* MoCl5 adsorbed on Si-terminated tetragonal MoSi2(112) precovered with 7.3 H per nm², 1.24 nm² cell: optB88-vdW//rev-vdW-DF2 (remark: the same calculation in rev-vdW-DF2 missed its lab check on clean surfaces; the layer rearranges into a higher form than its reference, and a lower one may exist; it may split as it lands) adsorption energy (negative if bound) -2.36 eV
* SiO on Mo(111): rev-vdW-DF2 (remark: this method missed its lab check) adsorption energy (negative if bound) -4.12 eV, formation energy (against H2O(g), SiH4(g) and H2(g)) -2.81 eV